[r2SCAN+rVV10] amorphous Al2O3 with 7.2 OH per nm², band of the O-H stretch of hydrogen-bonded OH bonded to two Al (the higher in wavenumber of 2 such; one mode per cell), 1.1 nm² cell (remark: one small patch, and a learned potential made the glass): mean bond length ⟨r⟩ of the stretching bonds = 0.976 angstrom, Cartesian force constant of the bonded pair projected onto the bond axis = 42.9 eV/Å², hydrogen-to-oxygen distance in the hydrogen bond = 1.87 angstrom
[DFT-LDA] bilayer of SnSSe (Se-Sn-S from the bottom) on SnSSe (S-Sn-Se from the bottom) sliding from AbC AcB to AbC BaC stacking, stacking notation starts at the bottom, capitals mark anions (remark: not checked against measurements): shear domain wall energy (Frenkel-Kontorova model) = 0.876 eV/nm, tensile domain wall energy γDW from the Frenkel-Kontorova model = 1.428 eV/nm, tensile domain-wall width w from the Frenkel-Kontorova (FK) model = 4.82 nm
[HSE] ordered Hf₀.₅Zr₀.₅O₂ (Pc, No. 7), Y–Mg defect pair (Y_Hf–Mg_Hf), polar orthorhombic phase, Hf and Zr in alternate (001) planes, charge 0, spin 1/2, about C1 symmetry, nucleus: Y with 7 O at 2.14 to 3.00 Å, part of the defect, 4.48 Å from the atom with the most spin (remark: a lower, rearranged state exists): spin density integrated over the atom's Voronoi cell = 0.000 electrons
[LAK on r2SCAN geometries] non-crystalline In–Ga–Zn oxide with [In]:[Ga]:[Zn] = 10:1:1, O atom (bonded to 4 In; 3.87 Å from the defect) at an O vacancy holding one H (charge -1; as H on metal; the missing O was bonded to 4 In; nearest metals In at 2.0 Å, In at 2.5 Å, In at 2.5 Å, Ga at 2.7 Å and In at 3.2 Å) (remark: such values missed their lab check; a learned potential made the glass; it may ionize in a larger cell; metals trap two of the electrons, and in HSE06 such forms are almost never as stable as charge +1; includes a lasting rearrangement of the glass): nuclear quadrupole coupling constant C_Q of ¹⁷O = -3.64 MHz
[PBEsol on rescaled r2SCAN geometries] Ni₂Si (dinickel silicide) (Pnma, No. 62), free-standing 0.37 nm thick (010) film, 2-monolayer film, J ∥ [001], 300 K (remark: not checked against measurements): ballistic conductance per unit width = 5.14 G₀/nm, ballistic conductance per unit area = 1.08 ×10¹⁵ S/m², ballistic G/A as a fraction of the bulk value = 1.76, CRTA conductivity divided by the bulk value at identical τ = 1.46
[rev-vdW-DF2] F adsorbed on Cu(100), lowest-energy site at a coverage of 1.7 F/nm² (remark: has an imaginary mode, so a lower structure may lie near): F height above the topmost atoms of the clean surface = 1.53 angstrom, shortest F–Cu distance = 1.97 angstrom, Bader charge on F = -0.69 e
[LAK on r2SCAN+rVV10 geometries] 2H-WS₂ (P63/mmc) with a substitutional Hf_W density of 7.7×10²⁰ cm⁻³ (4.17% of the W sublattice), ordered uncharged dopants in a bulk layered crystal, r2SCAN+rVV10-optimized lattice of the undoped material, spin-orbit effects ignored (remark: not checked against measurements; its carriers just fill a band of the ordered array, and might be free in a random alloy): doping-induced valence band edge shift (aligned at the host cores) = 0.149 eV, spectral weight retained by the valence band edge = 88 %, Hf character at the top of the valence band = 3.1 %, EC(doped) − EC(undoped) with the host cores aligned = 0.051 eV, conduction-band-edge spectral weight after doping = 95 %, percentage contribution of hafnium to the conduction band minimum (CBM) = 0.4 %
[GGA-PBEsol] bare tungsten (110) substrate, band of the symmetric N-C stretch of CH3 bonded to N (one mode per cell) at the reacting site after the step SiMe3(NMe2) → SiMe3* + NMe2*, 1.1 nm² surface cell (remark: not checked against measurements; the product may have lower forms): IR intensity per cell with the field normal to the surface = 4.5 km/mol
[PBE0-D3(BJ) on r2SCAN+rVV10 geometries] In₂O₃ in non-crystalline form, reaction In-O + NH3 → In-NH2 + H-O of one molecule with one In-O bond, lowest of all such bonds tested (remark: barely checked against measurements; a learned potential made the glass; probably about 0.2 eV too low, to judge by coupled cluster on molecules; the search is unsure in glasses with a metal): TS energy (relative to the isolated molecule and bare glass) = 0.47 eV
[HSE] interstitial Ge defect in the near-interface region of a HfO₂/SiO₂/Si₀.₇₅Ge₀.₂₅(001) stack with the Si₀.₇₅Ge₀.₂₅ strained to match Si, 0.9 Å into the Si0.75Ge0.25 from interface 4, the lower (001) face of Si0.75Ge0.25 against SiO2, bonded to 3 O at charge +2, bonded to 2 Si at charge -1 (remark: one site in one model; shallow levels aren't counted): stable charge state q for EF anywhere in the Si₀.₇₅Ge₀.₂₅ band gap = 0.00 e
[HSE06 on r2SCAN geometries] amorphous In-Ga-Zn oxide (In:Ga:Zn = 1:1:2), Ga atom (bonded to 4 O; 3.55 Å from the defect) at an O vacancy (charge 0; the missing O was bonded to 1 Ga and 2 Zn; nearest metals Zn at 1.6 Å, Ga at 1.6 Å, Zn at 2.1 Å, Zn at 3.3 Å and Ga at 3.3 Å) (remark: such values missed their lab check; a learned potential made the glass; includes a lasting rearrangement of the glass): C_Q(⁷¹Ga) = -20.9 MHz
[rev-vdW-DF2] elementary step CH₃C(O)₂CHC(C)O* + * → CH₃C(O)₂CHCO* + C* on Ir(100): C–C separation in the transition state of the bond undergoing scission = 2.24 angstrom, magnitude of the TS imaginary frequency with the slab atoms held fixed = 336 cm⁻¹, total net Bader charge of the adsorbed species in the TS geometry = -1.30 e, ZPE correction to the forward barrier = -0.08 eV
[r2SCAN with half a core hole] InGaZnO₄ (amorphous, quench rate = 3 K/ps), O atom (of a hydroxyl; neighbours Ga at 1.84 Å (which has 4 O), In at 2.12 Å (5 O); H at 1.004 Å; 1.0 Å from the defect) at interstitial H (charge +1; as a hydroxyl; nearest metals Ga at 2.4 Å, In at 2.6 Å, Zn at 2.7 Å, Zn at 2.7 Å and Ga at 2.9 Å), broadened by 1 eV, energy scale aligned to the experimental peak of ZnO (remark: not checked against measurements; a learned potential made the glass): σ_peak (O K-edge absorption, 1st of 2 peaks) = 0.92 Mb, maximum cross-section σ_max of O K-edge absorption peak 2 of 2 = 1.55 Mb
[RPBE//r2SCAN+rVV10] BaF₂ (111) surface, reaction Ba(CH3)* + F* + Al(CH3)3(g) → Ba(CH3)2* + AlF(CH3)2(g) at a top Ba atom (originally bonded to 7 F), 1.48 nm² supercell (remark: not checked against measurements): reaction energy for uptake of the ligand = 1.17 eV
[HISS] wurtzite aluminum nitride, Ag incorporated on the Al sublattice (Ag_Al), total spin moment of 3 μB in the +1 charge state and 2 μB in the 0 charge state: ΔQ in the one-dimensional configuration coordinate diagram (+1/0) = 1.09 amu^½ Å, peak atomic displacement for the +1/0 charge-state pair = 0.07 angstrom
[r2SCAN+rVV10] SiMe2(NMe2)2 adsorbed on hydroxylated monoclinic HfO2(001), with 7.6 bridging OH per nm², coverage 0.95 per nm², intact: surface distortion energy = 0.14 eV, energy cost of distorting the adsorbate from its free geometry to its adsorbed geometry = 0.15 eV, interaction energy of adsorbate and substrate frozen in their adsorbed geometries = -1.34 eV, E_ads,nl (nonlocal dispersion part of the adsorption energy) = -0.62 eV